Simulation summary

Q: What does DFT-HSE06 give for orthorhombic Cu1 Hg2 In1 S4 [Pmn2_1]?
A: The calculated min. direct gap is 0.73 eV.

Q: What does DFT-r2SCAN give for tetragonal Ga3 La1 Zn1 [I4mm]?
A: The magnetic moment is 0.00 μ_B/atom.

Task: estimate the DFT-r2SCAN result for the (105) surface of tetragonal Fe15 Ga1 Ge4 [P4/mmm].
Answer: specific surface energy 2.13 J m-2

Task: estimate the r2SCAN, against HSE06's band edges result for a Cr-for-Ga substitution in tetragonal Ga2 S1 Si1 [I-42d].
Answer: position of the defect's donor level below E_CBM 1.82 eV, energy of the defect's acceptor level (E_VBM = 0) 1.24 eV and deepest defect transition level, from the nearer of the VBM and CBM 0.87 eV

Q: What does r2SCAN+U give for Li4Ni3Mn3W2O16 [Cm]?
A: The rigidity modulus is 70 GPa and the E-modulus is 177 GPa.

Task: estimate the r2SCAN+rVV10 result for the (110) surface of orthorhombic Ag1 Cd2 In1 S4 [Pmn2_1].
Answer: specific surface energy 0.46 J m-2

Q: What does DFT-r2SCAN give for monoclinic Ag1 La2 O1 P2 [C2/m]?
A: The E_f is -1.89 eV atom⁻¹.

Q: What does HSE06+D3 give for CdAl4Sb4S [I-4]?
A: The E_f is -0.25 eV atom⁻¹.